First-principles data

PBEsol + Boltzmann transport with a constant mean free path gives Au2 Ga1 Mg1 (P6$_{3}$/mmc, no. 194) (r2SCAN lattice parameters and atomic positions) (remark: not checked against measurements) a transverse orbital magnetoresistance ratio averaged over three axes for field times mean free path of 100 T nm of 1.9 %, a transverse orbital magnetoresistance ratio averaged over three axes for field times mean free path of 1000 T nm of 42 %, an ordinary (orbital) longitudinal magnetoresistance averaged over three axes at a field–mean-free-path product of 100 T nm of 0.71 % and an ordinary (orbital) longitudinal magnetoresistance averaged over three axes at a field–mean-free-path product of 1000 T nm of 13 %.

PBEsol + Boltzmann transport with a constant mean free path gives Pd5 Se1 Tl1 (P4/mmm, no. 123) (r2SCAN lattice parameters and atomic positions) (remark: not checked against measurements) a transverse orbital magnetoresistance ratio averaged over three axes for field times mean free path of 100 T nm of 1.0 %, a transverse orbital magnetoresistance ratio averaged over three axes for field times mean free path of 1000 T nm of 33 %, an ordinary (orbital) longitudinal magnetoresistance averaged over three axes at a field–mean-free-path product of 100 T nm of 0.63 % and an ordinary (orbital) longitudinal magnetoresistance averaged over three axes at a field–mean-free-path product of 1000 T nm of 18 %.